Computed values

| crystal | space group | case | method | remark | min. Co-Al distance at max. stress (neighbors defined at zero strain) [Å] | length of the longest original Co–Al bond at the stress maximum [Å] | minimum Co–Co distance at maximum stress among atoms that are neighbors in the unstrained crystal [Å] | largest separation of initially neighboring cobalt atoms at the highest stress reached [Å] | minimum Al–Al distance at maximum stress among atoms that are neighbors in the unstrained crystal [Å] | largest separation of initially neighboring aluminum atoms at the highest stress reached [Å] |
|---|---|---|---|---|---|---|---|---|---|---|
| CoAl | No. 221 | under a constant hydrostatic tension of 2 GPa, in shear on (110) along [001], other stresses relaxed, stress and strain counted from the hydrostatic state | DFT (r2SCAN) | run without spin, though a magnetic state lies lower at the highest stress | 2.31 | 2.91 | 2.79 | 2.98 | 2.79 | 2.98 |